Formula, Symmetry, Case, Method, Remark, Isotropic component of the tin-119 hyperfine tensor [MHz], ¹¹⁹Sn dipolar hyperfine coupling T (A∥ = a_iso + 2T) [MHz]
rutile SnO2, P42/mnm, "Ca on Sn's site, charge 0, spin 1, about C2v symmetry, nucleus: Sn with 6 O at 2.00 to 2.13 Å, 2.13 Å from the atom with the most spin, mean of 2 alike", r2SCAN on HSE06 geometries, the isotropic part lacks core polarization, 80.4, 2.47